Cu in Fm3̄m, free-standing 0.72 nm thick (100) film, 4-atomic-layer-thick film | r²SCAN | relaxed interlayer spacing d_1,2 (layers numbered from the top) 1.744 Å | relaxed interlayer spacing d_2,3 (layers numbered from the top) 1.818 Å | relaxed interlayer spacing d_3,4 (layers numbered from the top) 1.744 Å
a-SiO₂ with a surface OH coverage of 4.1 per nm², reaction O-[C5H13O2Si]* + HfCp(NMe2)3 → O-Hf(C5H5)(NMe2)2* + [C5H13O2Si]NMe2 (HfCp(NMe2)3 = (cyclopentadienyl)tris(dimethylamido)hafnium) at a full inhibitor layer of trimethoxy(propyl)silane (bound by Si(nPr)(OMe)3 + H* → SiC5H13O2* + CH4O; 2.8 per nm²), less one molecule per cell,, cell footprint 1.45 nm², gas pressure set to 10 Pa | transition-state theory on r2SCAN+rVV10 (remark: not checked against measurements; an unconfirmed saddle; one patch of a glass that a learned potential made; the separated products may be too high; the slab has a lower form; with estimated vibrations) | log10 of the net rate per site in s⁻¹ at 150 °C, for this reaction in the absence of competing ones -26.2 | log10 of the net rate per site in s⁻¹ at 250 °C, for this reaction in the absence of competing ones -22.1 | log10 of the net rate per site in s⁻¹ at 350 °C, for this reaction in the absence of competing ones -19.4
a-InGaZnO (In:Ga:Zn = 1:1:2), O atom (bonded to 1 In, 1 Ga and 1 Zn at 1.82 to 2.19 Å), pristine, quenched model 5 | r2SCAN with semicore states (remark: such values missed their lab check; a learned potential made the glass) | nuclear quadrupole coupling constant C_Q of ¹⁷O 4.66 MHz
alpha-Al2O3 in R-3c, N on O's site, charge +5, N relaxed off the site, like an interstitial beside a vacancy, no free-carrier scattering, averaged over directions | PBEsol (partly with r2SCAN force constants) + T-matrix and Boltzmann transport (remark: the same calculation in r2SCAN missed its lab check on dopants that give free carriers; the defect's scattering is probably a little low) | number density of defects degrading the 300 K lattice thermal conductivity by 10% 1.5e+19 cm⁻³ | number density of defects degrading the 300 K lattice thermal conductivity by 50% 2.3e+20 cm⁻³
acid hydrolysis of the Si–O bond in the SiO₂ cluster model Si(OH)₃-OSi(OH)₃ by aqueous H₃O⁺, 4 additional explicit water molecules, 1 M etchant, associative mechanism | ωB97M-V/SMD//B3LYP-D4 (remark: this method missed its lab check; probably too high, as the hydronium must stay beside the bond) | ΔE_el(separated reactants → TS4, Si–O scission) 6.7 kJ/mol | product complex (PC) electronic energy relative to infinitely separated reactants -38.7 kJ/mol
polar orthorhombic (Pca21) HfO2 with Bi on 12.5% of the cation sites and compensating vacancies on 3.12% of the O sites, stress-free, one quasi-random Hf28Bi4O62 cell, uniform polarization reversal with oxygen crossing the cation planes, through Pbcm | PBEsol (remark: not checked against measurements) | barrier height for polarization switching 172.3 meV per formula unit | energy difference between the reversed and initial states at fixed dopant positions 28.8 meV per formula unit | half the switched polarization along c 71.5 μC cm⁻²
interstitial H in amorphous Ga2O3, 180-atom sample no. 8, Fermi level at the conduction band minimum, against ½H2 | r²SCAN (remark: a learned potential made the glass; not checked against measurements; includes a lasting rearrangement of the glass) | lowest formation energy over all sites for a hydroxyl next to two trapped electrons at charge -1 0.46 eV
amorphous In-Ga-Zn oxide (In:Ga:Zn = 2:1:2), O atom (of a hydroxyl; neighbours Zn at 1.92 Å (which has 4 O), In at 2.18 Å (5 O); H at 0.990 Å; 0.99 Å from the defect) at interstitial H (charge +1; as a hydroxyl; nearest metals Zn at 2.4 Å, In at 2.5 Å, Ga at 2.5 Å, Ga at 2.5 Å and Zn at 2.6 Å) | r2SCAN with half a core hole (remark: such values missed their lab check; a learned potential made the glass) | change in oxygen K-edge X-ray absorption onset energy from that of the same atom without the defect 1.39 eV | O K-edge XAS centroid shift vs. the same atom in the defect-free structure 0.99 eV
EtOH adsorbed on Ge(100)-(2×1), with one H on each dimer atom, adsorbed without dissociation, 0.78/nm² | r2SCAN+rVV10 (remark: not checked against measurements) | electronic adsorption energy ΔE_ads, exothermic negative -0.35 eV
CH₂C(N)N adsorbed on the Ni/Si termination of NiSi(111) | rev-vdW-DF2 | minimum bond length from adsorbed-species carbon to surface silicon 1.95 Å | minimum bond length from adsorbed-species nitrogen to surface silicon 1.78 Å | minimum bond length from adsorbed-species nitrogen to surface nickel 1.95 Å | length of the longest C-H bond within the adsorbed species 1.10 Å | d_C–C of the adsorbed species 1.47 Å | length of the longest C-N bond within the adsorbed species 1.38 Å
Cl loss from adsorbed MoCl₃ to give MoCl₂* and Cl* on β-Mo₂N(001) with Mo/N termination | harmonic transition-state theory on r2SCAN+rVV10//rev-vdW-DF2 (remark: the same calculation in rev-vdW-DF2 missed its lab check on barriers) | base-10 logarithm of the forward reaction rate constant in s⁻¹ at 200 °C 12.3 | base-10 logarithm of the forward reaction rate constant in s⁻¹ at 300 °C 12.3 | base-10 logarithm of the forward reaction rate constant in s⁻¹ at 400 °C 12.3 | log₁₀(k_−1/s⁻¹), reverse step, per site with θ = 1 for each reacting adsorbate, T = 300 °C 9.3
fluorinated MgO(111), with 13.1 bridging F per nm², after replacing 4.4 O per nm² by 2 F each, reaction O(surface) + 2 HF(g) → 2 F(surface) + H2O(g), 0.92 nm² cell | r2SCAN+rVV10 (remark: not checked against measurements; a rebuilt layer, which a real surface needn't reach) | average reaction energy from zero to this coverage -1.58 eV | avg. reaction energy, initial coverage 3.3 nm⁻², final coverage as stated -2.13 eV